Computed values

When ReSeO6 (P6/mmm) (under 1.5 GPa) is calculated with DFT (LDA) (remark: doubtful), the density of states N(E) averaged over approximately EF ± 0.4 eV is 0.202 states/eV per atom.
We ran GFN1-xTB (tight binding) on MoSSe (P-6m2) (-2.4% [1-100] uniaxial strain) (remark: doubtful: it relaxed to a cell whose proportions differ from the given one's by over 8%) and found that its cell volume per atom is 18.7 Å3/atom.
We ran DFT (LDA) on Sr2HfPbO6 (strontium hafnium lead oxide) (P4/mmm) (under 6 GPa) and found that its cell volume per atom is 13.7 Å3/atom.
When ordered IrPdGe0.25Si1.75 (Pm) (+1.5% shear, axes [010] and [001]) is calculated with DFT (r2SCAN), the nearest-neighbor distance averaged over all atoms is 2.411 Å, the shortest Pd–X distance (X in the first shell) is 2.410 Å and the distance from palladium to the furthest atom in its first coordination sphere is 3.038 Å.
When δ′-LiAl3 (Pm-3m) (+4.5% shear strain between [001] and [110]) is calculated with DFT-PBE, the minimum optical phonon frequency ω_min at the Γ point (imaginary modes negative) is 199.4 1/cm.
We ran DFT-PBE on ordered Sc0.5In0.25Al0.25N (R3m) (ordering with R3m symmetry, 30% of pairs unlike) and found that its directionally averaged hole effective mass (harmonic mean) is 0.632 m_0 and its E_rel (reference: R-3m ordering, 40% unlike pairs) is -5.735 meV per atom.
We ran PET-OMat-S (machine-learned potential) on MnFe3 (R-3m) and found that its elastic stiffness c44 is 73.11 GPa, its Voigt-Reuss-Hill Poisson ratio ν_VRH is 0.292, its speed of sound (longitudinal, polycrystalline) is 5.820 km s⁻¹, its polycrystalline shear wave velocity is 3.154 km s⁻¹ and its Debye temperature (elastic) is 468.5 K.
When wurtzite cadmium(II) selenide (P63mc) (+1.6% (11-20) biaxial strain) is calculated with HSE06@PBE, the calculated smallest valence-to-conduction band gap at the same k-point is 1.289 eV. In the lab, unstrained CdSe (hexagonal, P63mc) shows a band gap of 1.74 eV.
When ordered Cs0.5K0.5Cl (R-3m) (under 2 GPa) is calculated with DFT (LDA), the calculated electronic band gap is 4.92 eV.
We ran PW91 on RbAlF4 (P4/mbm) (remark: doubtful: it includes the strain energy of another functional's geometry) and found that its E_form is -3.39 eV/atom.
When cubic caesium lead chloride (Pm-3m) is calculated with DFT-PBEsol, the E_form is -1.54 eV/atom.
When fcc aluminium (relaxed from fcc) is calculated with DFT (r2SCAN), the bulk modulus is 93 GPa. In experiments on it, the bulk modulus is 70 GPa (typical value).
When titanium monosilicide (TiSi) (Cmmm) is calculated with DFT-PBEsol, the lattice parameter a is 3.608 Å, the b is 4.132 Å, the c is 3.789 Å, the crystallographic density Dx is 4.466 g/cm^3, the nearest-neighbor distance averaged over all atoms is 2.616 Å and the shortest Ti–X distance (X in the first shell) is 2.616 Å. Experiment gives TiSi (yeite, FeB type, Pnma) a density of 4.24 g/cm³ (single crystal, calculated from EBSD cell and empirical formula).
When Ca2GaPb intermetallic (Amm2) is calculated with PET-OMAD-S (machine-learned potential), the modulus of rigidity (Hill average) is 23.34 GPa, the aggregate Young's modulus Y (VRH) is 57.49 GPa, the Voigt-Reuss-Hill Poisson ratio ν_VRH is 0.232, the speed of sound (longitudinal, polycrystalline) is 3.566 km s⁻¹, the polycrystalline shear wave velocity is 2.107 km s⁻¹ and the Debye temperature (elastic) is 228.3 K.
When HfIr3 intermetallic (Pm-3m) is calculated with DFT (LDA), the density of states N(E) averaged over approximately EF ± 0.2 eV is 0.655 states/eV per atom and the average electron speed at the Fermi level is 5.355 10⁵ m/s.
When B2 AuZn (Pm-3m) (-1.2% (001) biaxial strain) is calculated with SevenNet-0 (machine-learned potential), the minimum optical phonon frequency ω_min at the Γ point (imaginary modes negative) is 100.2 1/cm.
When rock-salt rubidium fluoride (-1% (110) biaxial strain) is calculated with HSE06@PBE, the calculated smallest valence-to-conduction band gap at the same k-point is 7.657 eV. As measured, unstrained RbF (Fm-3m) has a band gap of 10.4 eV.
We ran WC on Rb2CaH4 (rubidium calcium hydride) (I4/mmm) and found that its conduction-band effective mass is 0.71 m_0.
We ran DFT-PBE on SrSnO3 (Imma) (+2.4% uniaxial strain along [100]) and found that its lattice parameter a is 5.931 Å, its b is 8.122 Å, its c is 5.804 Å, its crystallographic density Dx is 6.042 g/cm^3, its nearest-neighbor distance averaged over all atoms is 2.176 Å and its shortest O–X distance (X in the first shell) is 2.083 Å. As measured, unstrained SrSnO3 (orthorhombic, Pnma) has a density of 6.56 g/cm³ (powder, X-ray density).
When Pb2OS (P-4m2) is calculated with rev-vdW-DF2, the E_form is -0.61 eV/atom.
When Nb8C3N5 (Pmmm) is calculated with WC, the density of states N(E) averaged over approximately EF ± 0.4 eV is 0.421 states/eV per atom.
When Sr2InVO5 (strontium indium vanadium oxide) (Ima2) is calculated with PBE+U, the largest on-site spin moment is 1.890 μB.
We ran DFT-PBE on L10 NiFe (P4/mmm) (+2% biaxial strain in the (110) plane) and found that its density of states N(E) averaged over approximately EF ± 0.2 eV is 0.629 states/eV per atom, its average electron speed at the Fermi level is 4.579 10⁵ m/s, its spin polarization near EF is -29.34 % and its largest on-site spin moment is 2.574 μB. Measurements on unstrained Fe0.5Ni0.5 (alloy, Fm-3m) find an ordered moment of 2.54 μB (single crystal, for Fe, 300 K, disordered, neutron scattering).
When face-centered cubic molybdenum is calculated with LDA (VWN), the density of states N(E) averaged over approximately EF ± 0.2 eV is 1.277 states/eV per atom and the average electron speed at the Fermi level is 5.373 10⁵ m/s.
When Ba2CaFeO4 (barium calcium iron oxide) (Pmmm) (in the Sr2CaFeO4 lattice) is calculated with DFT-PBEsol, the magnetization M is 0.40 μ_B/atom.
We ran DFT (r2SCAN) on WPb2 intermetallic (P6422) (in the WSn2 lattice) and found that its calculated electronic band gap is 0.00 eV.
We ran DFT (r2SCAN) on ordered Ga0.75Al0.25N (Pm) and found that its directionally averaged hole effective mass (harmonic mean) is 0.522 m_0.
We ran DFT (LDA) on 1T-hafnium(IV) selenide (P-3m1) (-3% (0001) biaxial strain) (remark: without LO-TO splitting) and found that its top zone-centre optical mode is 232 1/cm.
We ran DFT-PBE on a sheet of BiInSb4Te9 (+0.8% biaxial strain in its plane) (remark: doubtful) and found that its electron affinity χ is 4.33 eV.
We ran GFN1-xTB (tight binding) on ordered Ge0.2Si0.8C (R3m) and found that its cell volume per atom is 11.5 Å3/atom.
We ran DFT (r2SCAN) on ordered In0.75Ga0.25P (Cm) (-0.75% (001) biaxial strain) and found that its directionally averaged hole effective mass (harmonic mean) is 0.211 m_0.
When CoTi intermetallic (Pm-3m) is calculated with DFT (LDA), the density of states N(E) averaged over approximately EF ± 0.2 eV is 1.349 states/eV per atom, the average electron speed at the Fermi level is 3.194 10⁵ m/s and the largest on-site spin moment is 0.000 μB.